1. monoclinic K₂TlInO₄ in P2/m, no. 10: MACE-MPA-0+D3(BJ) (machine-learned potential) bulk modulus 81 GPa
2. tetragonal Cu₂ZnI₄ in P4̄2m, no. 111: DFT (LDA) bulk modulus 34 GPa
3. tetragonal Mg₂AgAu₄ in I4/mmm, no. 139: PET-OMat-S (machine-learned potential) bulk modulus 90 GPa
4. cubic Pt₄Al₃Sn₅ in P4̄3m, no. 215: DFT (r2SCAN) bulk modulus 124 GPa
5. rhombohedral RaNiBr₆ in R3̄m, no. 166: hybrid DFT (HSE06) bulk modulus 13 GPa
6. monoclinic Ag₄SiGeTe₆ in Cm, no. 8: DFT-PBEsol bulk modulus 49 GPa
7. orthorhombic ZrNb₂Pd₃Zn₆ in Imm2, no. 44: PET-MAD-S 1.6 (machine-learned potential) bulk modulus 140 GPa
8. orthorhombic In₅P₃As₂ in Imm2, no. 44: DFT-PBEsol bulk modulus 62 GPa